strontium technetium oxide (SrTcO₃) (Pnma) was studied in r2SCAN meta-GGA, where its density equals 6.27 g/cc, its formation energy with respect to competing phases equals -61 meV per atom and its E_coh equals 5.74 eV atom⁻¹.
Within r2SCAN meta-GGA, palladium indium germanide (Pd₄InGe) (Pmc2₁) is found to have a density of 10.73 g/cc, a formation energy with respect to competing phases of 17 meV per atom, an E_coh of 4.31 eV atom⁻¹ and a density of states at the Fermi level of 0.23 per eV per atom.
Within r²SCAN+rVV10, magnesium zinc sulfide (MgZnS₂) (Pna2₁) is found to have a density of 3.06 g/cc, a formation energy with respect to competing phases of 37 meV per atom and an E_coh of 3.70 eV atom⁻¹.
Within r2SCAN meta-GGA, LaSeI (Pmmn) is found to have a density of 4.45 g/cc, a formation energy with respect to competing phases of 25 meV per atom and an E_coh of 4.64 eV atom⁻¹.
Within HSE06 hybrid DFT, tantalum oxide (Ta₃O₈) (Pmc2₁) is found to have a density of 7.55 g/cc and a formation energy with respect to competing phases of 117 meV per atom.
Sn2SiS6 (C2/c) was studied in r²SCAN+rVV10, where its density equals 3.27 g/cc, its formation energy with respect to competing phases equals 99 meV per atom and its E_coh equals 3.86 eV atom⁻¹.
HgCd4S5 (R3m) was studied in r²SCAN+rVV10, where its density equals 5.35 g/cc, its formation energy with respect to competing phases equals 12 meV per atom and its E_coh equals 2.81 eV atom⁻¹. When HgCd4S5 (phase not stated) is measured, the density is 5.492 g/cm³ (orthorhombic, X-ray density from lattice parameters).
Within r2SCAN meta-GGA, Sm3Ge2Si2 (Immm) is found to have a density of 6.97 g/cc, a formation energy with respect to competing phases of 10 meV per atom and a density of states at the Fermi level of 0.28 per eV per atom.
Li₂P₂S₆ (P2₁/c) was studied in r²SCAN+rVV10, where its density equals 2.18 g/cc, its formation energy with respect to competing phases equals 16 meV per atom and its E_coh equals 3.56 eV atom⁻¹.
Within r²SCAN+rVV10, Sr2CaAs2 (Ibam) is found to have a density of 3.82 g/cc, a formation energy with respect to competing phases of 56 meV per atom and an E_coh of 3.77 eV atom⁻¹.
Within r2SCAN meta-GGA, yttrium indium oxide (YInO₃) (P6₃cm) is found to have a density of 5.97 g/cc, a formation energy with respect to competing phases of 4 meV per atom and an E_coh of 5.87 eV atom⁻¹.
B20 RuSi was studied in r2SCAN meta-GGA, where its density equals 8.24 g/cc, its formation energy with respect to competing phases equals -77 meV per atom and its E_coh equals 6.13 eV atom⁻¹. Measurements on RuSi (P213) find a density of 8.3 g/cm³ (cubic, T^4).
Within r²SCAN+rVV10, magnesium mercury sulfide (Mg₄HgS₅) (R3̄m) is found to have a density of 4.19 g/cc, a formation energy with respect to competing phases of 63 meV per atom and an E_coh of 3.68 eV atom⁻¹.
intermetallic Ta₄W₃Ru (Im3̄m) was studied in r2SCAN meta-GGA, where its density equals 17.32 g/cc, its formation energy with respect to competing phases equals -1 meV per atom, its E_coh equals 7.96 eV atom⁻¹ and its density of states at the Fermi level equals 0.31 per eV per atom.
Within r2SCAN meta-GGA, zinc selenide (ZnSe) (P6₃mc) is found to have a density of 5.27 g/cc, a formation energy with respect to competing phases of -526 meV per atom and an E_coh of 2.85 eV atom⁻¹. Measurements on ZnSe (F-43m) find a cohesive energy of 2.58 eV per atom (printed per chemical bond, four bonds per atom pair). Measurements on ZnSe (zincblende, F-43m) find a density of 5.27 g/cm³.
Within r²SCAN+U, magnesium iron oxide (Mg₃FeO₄) (C2/m) is found to have a density of 4.19 g/cc and a formation energy with respect to competing phases of 12 meV per atom.
Within r2SCAN meta-GGA, nickelskutterudite (NiAs₃) is found to have a density of 6.50 g/cc, a formation energy with respect to competing phases of 17 meV per atom, an E_coh of 3.50 eV atom⁻¹ and a density of states at the Fermi level of 0.59 per eV per atom. Measurements on it find a density of 6.5 g/cm³ (chloanthite).
Within r2SCAN meta-GGA, SrFe2As2 (I4/mmm) is found to have a density of 5.80 g/cc, a formation energy with respect to competing phases of -72 meV per atom, an E_coh of 4.02 eV atom⁻¹ and a density of states at the Fermi level of 0.08 per eV per atom. Experiment gives it a density of 6.098 g/cm³ (ThCr2Si2 type, single crystal, 250 K, single-crystal x-ray diffraction).
yttrium phosphide (Y₆P₅) (C2/m) was studied in r2SCAN meta-GGA, where its density equals 4.24 g/cc, its formation energy with respect to competing phases equals -7 meV per atom, its E_coh equals 5.50 eV atom⁻¹ and its density of states at the Fermi level equals 0.24 per eV per atom.
betaII-Li₂ZnSiO₄ was studied in r²SCAN+U, where its density equals 3.54 g/cc and its formation energy with respect to competing phases equals -36 meV per atom.
Within r2SCAN meta-GGA, orthorhombic MgSiN₂ is found to have a density of 3.15 g/cc, a formation energy with respect to competing phases of -215 meV per atom and an E_coh of 5.36 eV atom⁻¹. In the lab, it shows a density of 3.12 g/cm³ (X-ray density, X-ray powder diffraction).
calcium magnesium zinc arsenide (CaMgZnAs₂) (P3m1) was studied in r²SCAN+rVV10, where its density equals 4.28 g/cc, its formation energy with respect to competing phases equals -1 meV per atom and its E_coh equals 3.34 eV atom⁻¹.
Within r2SCAN meta-GGA, YZr3N4 (R-3m) is found to have a density of 6.90 g/cc, a formation energy with respect to competing phases of 13 meV per atom, an E_coh of 6.99 eV atom⁻¹ and a density of states at the Fermi level of 0.29 per eV per atom.
Within r²SCAN+rVV10, praseodymium platinum telluride (Pr₄Pt₃Te) (P6₃/mmc) is found to have a density of 9.45 g/cc, a formation energy with respect to competing phases of 78 meV per atom and a density of states at the Fermi level of 0.26 per eV per atom.